First-principles data

PBEsol on r2SCAN+rVV10 geometries predicts that a free-standing (010) film of 8 cation layers cut from polar orthorhombic (Pca21) HfO2 (polar axis c, in-plane lattice relaxed, with areas as cut, bare) (remark: not checked against measurements) has a surface energy (mean of both faces) of 1.9 J m-2, a ΔE_tot w.r.t. the bulk P21/c phase of 451.1 meV per cation, a relative energy of the parent bulk polymorph, referenced to bulk monoclinic P21/c of 60.0 meV per cation and an absolute difference in E_vac between the top and bottom surfaces of 0.00 eV.
LDA on r2SCAN+rVV10 geometries gives a free-standing (110) film of 8 cation layers cut from polar orthorhombic (Pca21) Hf0.5Zr0.5O2 (polar axis c, Hf and Zr in alternate planes, with 1 × (3 O replaced by 2 N) on each face per 37 Å² cell) (remark: not checked against measurements) a surface energy (mean of both faces, relative to the crystal and free NH3 and H2O at 0 K) of 3.8 J m-2, an energy with respect to the bulk monoclinic (P21/c) phase and isolated NH3 and H2O molecules at 0 K of 1122.9 meV per cation, a relative energy of the parent bulk polymorph, referenced to bulk monoclinic P21/c of 43.9 meV per cation, a reaction energy ΔE of the bare slab with NH3, giving off H2O, per 3 O removed and 2 N incorporated (ΔE < 0 favourable) of 4.533 eV and an absolute difference in E_vac between the top and bottom surfaces of 0.29 eV.
PBEsol on r2SCAN+rVV10 geometries predicts that an M-phase (P21/c) ZrO2 (111) film with 10 layers of metal ions and vacuum on both sides (bare) (remark: not checked against measurements) has a surface energy (mean of both faces) of 1.3 J m-2, a ΔE_tot w.r.t. the bulk P21/c phase of 197.7 meV per cation and an absolute difference in E_vac between the top and bottom surfaces of 0.00 eV.
LDA on r2SCAN+rVV10 geometries gives a freestanding anatase (I41/amd) TiO2 (001) slab with 6 cation layers (2×2 cell, with 1 × (3 O replaced by 2 N) on each face per 57 Å² cell) (remark: not checked against measurements) a surface energy (mean of both faces, relative to the crystal and free NH3 and H2O at 0 K) of 2.6 J m-2, a reaction energy ΔE of the bare slab with NH3, giving off H2O, per 3 O removed and 2 N incorporated (ΔE < 0 favourable) of 4.466 eV and an absolute difference in E_vac between the top and bottom surfaces of 0.00 eV.